Computed values

| compound | space group | case | functional | result | expt. |
|---|---|---|---|---|---|
| LiSbS | C2/m, no. 12 | at a pressure of 3 GPa | HSE06 hybrid DFT | volume 21.0 Å³/atom | - |
| Ni2B (dinickel boride) | P-62m, no. 189 | - | r2SCAN meta-GGA | lattice constant a 5.391 Å; lattice constant c 3.112 Å; density 8.154 g/cm³; mean distance to the nearest neighbour 2.082 Å | Ni2B (I4/mcm): density 7.9 g/cm³ (298 K) |
| Ba3SrBi2O | Immm | - | HSE06 hybrid DFT | theoretical band gap 0.94 eV | - |
| MgMnC2O6 | R-3, no. 148 | biaxial ε∥ = -1.5%, (10-10) plane | DFT (PBEsol) | volume 9.5 Å³/atom | - |
| HfNb3C2P2 | P3m1 | - | DFT (PBEsol) | formation energy -0.99 eV/atom | - |
| ordered CdS0.25Te0.75 | Amm2, no. 38 | - | DFT-LDA | formation energy -0.41 eV/atom | - |
| ordered Cd0.2Hg0.8Se | I-4, no. 82 | - | HSE06 hybrid DFT | volume 29.4 Å³/atom | - |
| HfZr2MoN4 | Pmmm, no. 47 | - | DFT (PBEsol) | elastic Debye temperature 519.1 K | - |
| RuGe | Pm-3m, no. 221 | - | DFT (PBEsol) | volume 13.5 Å³/atom | - |
| GaAl3B2P6 | P3m1 | - | PET-OMAD-S (machine-learned potential) | shear modulus (Hill average) 52.65 GPa; Young's modulus (Hill average) 133.9 GPa; elastic constant C11 164.4 GPa; elastic constant C12 60.31 GPa; elastic constant C13 53.42 GPa; elastic constant C33 222.4 GPa | - |
| AlSiP | P3m1, no. 156 | biaxial ε∥ = -3%, (0001) plane | PBEsol+D3(BJ) | energy relative to the unstrained cell 23.47 meV/atom; mean in-plane stress, positive in tension -6.430 GPa | - |
| Bi2AsN | P4/mmm, no. 123 | lattice parameters set to Y2AsN values | r2SCAN meta-GGA | density of states within about 0.2 eV of the Fermi level 0.220 states/eV per atom; mean Fermi velocity 6.156 10⁵ m/s | - |